Calculated properties

Formula	Symmetry	System	Functional	Remark	Result
gaseous TaO2	-	name: tantalum dioxide	G0W0@ωB97X-D3(BJ)//ωB97X-D3(BJ)	not checked against measurements	IE of occupied level 1, numbered from the top with degenerate levels merged 8.8 eV; IE of occupied level 2, numbered from the top with degenerate levels merged 10.6 eV; IE of occupied level 3, numbered from the top with degenerate levels merged 11.9 eV; IE of occupied level 4, numbered from the top with degenerate levels merged 11.9 eV; IE of occupied level 5, numbered from the top with degenerate levels merged 12.4 eV; IE of occupied level 6, numbered from the top with degenerate levels merged 12.8 eV
reaction Ir(cod)Cp(g) + 1/2 CH3OH(g) → Ir(s) + cod(g) + CpH(g) + 1/2 HCHO(g)	-	cod: 1,5-cyclooctadiene	ωB97M-V with measured sublimation enthalpies	this method missed its lab check	change in enthalpy on reaction, ΔH, at 298 K 0.63 eV
O vacancy near the interface of monoclinic ZrO₂(001) on amorphous SiO₂	-	depth 5.9 Å into m-ZrO₂ measured from interface 2, 3 Zr neighbours	DFT (r2SCAN)	one site in one model; shallow levels aren't counted	equilibrium defect charge state for EF at the monoclinic ZrO₂ VBM 2 e; lowest-energy charge state with EF at the CBM of monoclinic ZrO₂ 0.00 e
CaSi2	R-3m	interstitial O next to a vacancy of Si, vacancy on the 6c Si site whose nearest neighbor is Si at 2.38 Å	DFT-PBEsol	not checked against measurements	defect formation energy relative to the lowest-energy O site at the Ca-rich limit where a native defect becomes spontaneous 0.15 eV; defect formation energy relative to the lowest-energy O site at the Si-rich limit where a native defect becomes spontaneous 1.55 eV; defect formation energy relative to the lowest-energy O site, with chemical potentials halfway between their extremes 0.85 eV
Ti at the Σ13 symmetric tilt grain boundary of fcc Al with boundary plane (510) and tilt axis [001]	-	1.22 nm² per solute atom	DFT (r2SCAN)	only its sign was checked against measurements; may depend on the cell's size	effect of solute on work of separation, per solute atom, Rice-Wang (positive = cohesion-enhancing, negative = embrittling), ground-state solute site on either fracture surface 0.29 eV; change in work of separation per unit area (solute at its most stable site on either fracture surface) 0.04 J/m²
Ge(110), with one H on each top Ge atom	-	etch step F2(g) → 2 F (together on the site's own Ge), with the surface's Ge-Ge (the named bond) and Ge-F parted, and Ge-F formed (the first reaction of F2 near the Ge-Ge back bond of (*Ge)(*GeH)2GeF), 1.36 nm² cell	HSE06-D3(BJ)//r²SCAN+rVV10	its k-points omit Γ, so the gap may be too wide	calculated thin-slab bandgap (before the etch step, surface states included) 2.48 eV; highest occupied level of the slab relative to the vacuum level before reaction -5.36 eV; slab conduction band minimum (CBM) including surface states, relative to vacuum, before reaction -2.88 eV; calculated energy gap Eg of the thin slab with its surface states after reaction, before product desorption 2.45 eV
silicon	Fd3̄m	Pd on Si's site at the Frank partial of interstitial type, Burgers vector 1/3⟨111⟩, line along ⟨110⟩, fault plane (111), core structure: 5/7 ring, with every atom fourfold, one defect per 15.4 Å of line	HSE06 on r²SCAN geometries	the same calculation in r2SCAN missed its lab check	Eb to the dislocation (Eb > 0 attractive), EF − E_VBM = 0.19 eV 1.67 eV; Eb to the dislocation (Eb > 0 attractive), EF − E_VBM = 0.8 eV 1.86 eV
amorphous SiO₂ bearing 1.4 free OH groups per nm²	-	reaction Si(SCH3)2* + CH3SH(g) → Si(SCH3)3* + H* (on O) at a top Si atom (originally bonded to 4 O), 1.45 nm² surface cell	rev-vdW-DF2//r²SCAN+rVV10	not checked against measurements; a state is an ion pair, not a neutral adsorbed molecule; a state may be metastable; another Si also takes a fifth neighbour, which the equation doesn't show; one patch of a glass that a learned potential made; the site is in a strained three-membered ring; the surface is metastable, as it has a lower form	reaction energy of the ligand's uptake -0.51 eV
vacancy-compensated Hf-doped ZnO in the layered hexagonal phase, kept flat, with 2.08% Hf and 2.08% vacancies per cation site	-	cell and ions relaxed to zero stress, single Zn₄₆HfO₄₈ SQS cell	r²SCAN+rVV10	not checked against measurements	a lattice parameter 3.407 angstrom; lattice constant c 4.490 angstrom
5L MoSe₂ with AbA/CaC/BcB/CaC/AbA stacking	-	anion positions in capital letters, lowest atomic plane first	rev-vdW-DF2	not checked against measurements	site-averaged electrostatic potential difference φ_2 − φ_1 (layers indexed bottom to top) 63.4 mV; site-averaged electrostatic potential difference φ_3 − φ_2 (layers indexed bottom to top) 52.7 mV; site-averaged electrostatic potential difference φ_4 − φ_3 (layers indexed bottom to top) -52.7 mV; site-averaged electrostatic potential difference φ_5 − φ_4 (layers indexed bottom to top) -63.4 mV
monoclinic HfO2	P21/c	Nb on Hf's site next to a vacancy of O, in its lowest form at each charge	DFT (r2SCAN)	not checked against measurements	relaxation volume in charge state -1 with the Fermi level at the valence band maximum 1.0 Å³; relaxation volume for q = -1, EF at the CBM 0.1 Å³
4H-silicon carbide	-	Ti–C defect pair (Ti_{Si}–Cᵢ), 4H polytype, charge -1, Cs symmetry, local vibrational mode: the highest of 3, an asymmetric C-C-Si stretch	RPBE at r²SCAN's lattice	-	wave number within the harmonic approximation 1442 1/cm
magnesium zinc selenide (MgZn₃Se₄)	P4̄3m	Er incorporated on the Zn sublattice (ErZn), ordered phase of the alloy	r²SCAN with HSE06 band edges + a hydrogenic model with r²SCAN's band mass	the host's gap may be too narrow; this method missed its lab check; 4f levels left out	ε(1+/0) − Ev 2.61 eV; Ec − ε(1+/0) 0.03 eV
amorphous indium zinc oxide with an atomic In:Zn ratio of 1:2	-	Zn atom (bonded to 4 O; 2.78 Å from the defect) at interstitial H (charge -1; as H on metal; nearest metals Zn at 1.8 Å, In at 2.0 Å, Zn at 2.8 Å, Zn at 3.0 Å and In at 3.0 Å)	DFT (r2SCAN)	such values missed their lab check; a learned potential made the glass; usually not the lowest form at this charge	C_Q(⁶⁷Zn) 15.6 MHz; ηQ 0.56
ZnTe	F-43m	potassium atom occupying a zinc lattice site	r²SCAN+rVV10 with HSE06 band edges	this method missed its lab check	max. stable charge state q 1 e; lowest stable charge state -1 e
Se-doped β-Ga₂O₃ (C2/m, 5.56% of O sites substituted, 3.2×10²¹ cm⁻³)	-	periodic charge-neutral dopants, site bordering 3 Ga (1 fourfold-coordinated), lattice of the undoped crystal from r2SCAN, no spin-orbit coupling	HSE06 on r²SCAN geometries	not checked against measurements; the valence band edge is ill-defined	calculated Ē_IB − E_VBM of the lowest in-gap impurity band 0.33 eV; calculated bottom of the lowest impurity band in the gap, above the valence band edge 0.03 eV; calculated top of the lowest impurity-derived gap band above Ev 0.76 eV; occupation of the lowest dopant-induced band in the gap 100 %; Se contribution to the lowest impurity band within the band gap 34 %; Se-neighbor share of the lowest in-gap impurity band 14 %
hafnon (hafnium orthosilicate)	-	Au interstitial (Auᵢ)	DFT (r2SCAN)	the spin is unsure; a lower state may be missing	number of unpaired spins in charge state +3 0.0; number of unpaired spins in charge state +2 1; number of unpaired spins in charge state +1 0.0; number of unpaired spins in charge state -1 0.0; local magnetic moment on the Au atom in charge state +2, within its PAW sphere 0.44 μB
IGZO	P2/m	Al–vacancy defect pair (AlGa–VGa), ordered cation arrangement, net magnetization 1 μB (q = -2), 0 μB (q = -3), local-minimum rather than ground-state structure for q = -3	r²SCAN + one-dimensional multiphonon theory with HSE06 coupling	the carrier changes its orbital on the way; from an extrapolated curve; other routes probably dominate; near or past the s-wave limit, so it only shows fast capture; such values missed their lab check badly, and real capture can be far faster	direct non-radiative multiphonon capture cross-section for holes at 300 K, defect initially in charge state -3 1.8e-14 cm²
rutile GeO2	P42/mnm	Ga on Ge's site next to Si on Ge's site, charge 0, spin 1/2, about Cs symmetry, nucleus: Ge with 6 O at 1.88 to 1.93 Å, 4.29 Å from the atom with the most spin	DD-PBE0 on HSE06 geometries	the isotropic part lacks core polarization	isotropic component of the germanium-73 hyperfine tensor 0.97 MHz; ⁷³Ge dipolar hyperfine constant T (A∥ = a_iso + 2T) 0.01 MHz
MoO₂Br₂ on Si-terminated Mo₃Si(110) with 7.4 Cl atoms per nm² preadsorbed	-	surface cell area 1.35 nm²	rev-vdW-DF2	the layer rearranges into a higher form than its reference, and a lower one may exist	shortest O–Si bond length between adsorbate and surface 1.67 angstrom; longest Mo-Br bond length in the adsorbate 2.45 angstrom; longest Mo-O bond length in the adsorbate 1.87 angstrom
amorphous gallium zinc oxide with an atomic Ga:Zn ratio of 1:5	-	O atom (neighbours Zn at 1.82 Å (which has 3 O), Zn at 1.98 Å (4 O), Zn at 2.03 Å (4 O), Zn at 2.03 Å (4 O); 3.03 Å from the defect) at an O vacancy (charge +2; the missing O was bonded to 5 Zn; nearest metals Zn at 2.3 Å, Zn at 2.3 Å, Zn at 2.4 Å, Zn at 2.6 Å and Zn at 2.7 Å), spectrum broadened by 1 eV, photon energies calibrated using the experimental ZnO peak	r²SCAN with a full core hole	such values missed their lab check; a learned potential made the glass; includes a lasting rearrangement of the glass	photon energy at which the O K-edge absorption cross section first reaches 0.25 Mb 532.16 eV; normalized first moment of the O K-edge XAS spectrum over 528–548 eV 538.90 eV; 1st peak energy in O K-XANES (of 4 peaks) 534.4 eV; O K-edge absorption peak energy (2nd of 4 peaks) 537.4 eV; position of the 3rd of 4 oxygen K-edge X-ray absorption peaks 540.1 eV; location of the 4th of 4 maxima in the O K-edge absorption cross-section 543.9 eV
zinc-blende cadmium telluride	F4̄3m	In–vacancy defect pair (InCd–VTe), charge state -1	DFT (r2SCAN)	such values missed their lab check, which had only other elements	average initial-state Cd 3d core-level shift (CLS, binding-energy scale) from pristine bulk for 2 atoms in the shell 4.9 Å from the defect center, lower in value of the shell's 2 environments -0.29 eV; initial-state Cd 3d core-level binding energy shift relative to the pristine crystal, averaged over 2 atoms at 4.9 Å from the defect center (higher value of 2 inequivalent site types at that distance) -0.20 eV; initial-state Te 3d core-level shift ΔEB with respect to the perfect crystal for the atom at 5.5 Å from the defect centre -0.38 eV
theta-aluminum oxide	-	H interstitial (Hᵢ), charge -1, Cs symmetry, local vibrational mode: the highest of 3, an asymmetric Al-H-Al stretch	HSE06 at r²SCAN's lattice	-	wave number within the harmonic approximation 2032 1/cm
vacuum-separated HfO₂ (001) slab containing 6 cation planes and constructed from the antipolar orthorhombic structure (space group Pbca)	-	clean film indexed on a 10.0 × 5.2 × 5.0 Å cell, 1 Ti_Hf per 52 Å² surface supercell, dopants at the slab centre	r²SCAN+rVV10	not checked against measurements	average change in bond vectors upon doping, cation layer 1 counted inward from the surface, mean over both sides 0.02 angstrom; average change in bond vectors upon doping, cation layer 2 counted inward from the surface, mean over both sides 0.03 angstrom; average change in bond vectors upon doping, cation layer 3 counted inward from the surface, mean over both sides 0.04 angstrom
Li_i near the SiO₂/Si₃N₄ interface	-	3.2 Å into the amorphous SiO2 from interface 2, bonded to 3 O at charge +1	TASK	one site in one model; shallow levels aren't counted	Fermi-level-independent charge state in the band gap of amorphous Si₃N₄ 1 e
Cu₂Al₃ intermetallic	P3̄m1	free-standing 2 nm thick (0001) film, 20-atomic-layer slab, Al-terminated on both sides, unrelaxed spacing of 0.95 Å to the subsurface Cu layer	DFT (r2SCAN)	this method missed its lab check on elements' work functions; magnetic here, unlike the bulk, perhaps spuriously	electron work function 4.34 eV
rhombohedral perovskite LAO	-	Sc incorporated on the Al sublattice (ScAl), charge 0, atom: Al with 6 O at 1.84 to 1.92 Å, 3.8 Å from the defect	DFT (r2SCAN)	-	ground-state Bader charge of Al 2.52 e; change in Al Bader charge relative to the perfect crystal 0.00 e
rutile stannic oxide	P4₂/mnm	N–Zn defect pair (NO–ZnSn), charge 0, spin 1/2, about C1 symmetry, nucleus: Sn with 6 O at 2.02 to 2.27 Å, 3.12 Å from the atom with the most spin	hybrid DFT (HSE06)	the isotropic part lacks core polarization	a_iso(¹¹⁹Sn) -195 MHz; axial component b of the tin-119 hyperfine tensor (A∥ = A_iso + 2b) -16.2 MHz
cubic gallium antimonide	-	H interstitial (Hᵢ), trigonal C_3v center, charge q = +1	PBEsol at r²SCAN's lattice	-	H–Sb bond length at the defect (64-site supercell, single k-point) 1.791 angstrom
α-gallium(III) nitride	-	P–vacancy defect pair (PN–VN), charge -1, Cs symmetry, local vibrational mode: the 2nd highest of 3, in a phonon gap	DFT (r2SCAN)	-	fraction of the mode's kinetic energy localized on the defect's P atom 0.75; mode KE fraction on one Ga at 2.24 Å from defect P (higher of 2 values) 0.15; lower of the kinetic energy distribution (KED) fractions for the 2 gallium atoms 2.24 Å from the defect's phosphorus 0.07; polar angle θ of the displacement relative to c (defect P) 78 deg
zinc-blende gallium(III) arsenide	F4̄3m	As–vacancy defect pair (AsGa–VGa), charge state 0, total spin 1/2, approximate point group C1	r²SCAN on HSE06 geometries	probably depends on the cell's size	net unpaired spin on all arsenic atoms combined 0.86 electrons; net unpaired spin on all gallium atoms combined 0.14 electrons
molybdenum phosphide	P6̄m2	Ge incorporated on the Mo sublattice (GeMo), chemical-potential range limited by precipitation of the pure elements or by vacancies forming spontaneously, without other compounds as competing phases	PBEsol on r²SCAN geometries	not checked against measurements	defect formation energy of dissolved Ge, Mo-rich chemical potentials, bulk Ge reference 3.97 eV; defect formation energy of dissolved Ge, P-rich chemical potentials, bulk Ge reference 2.44 eV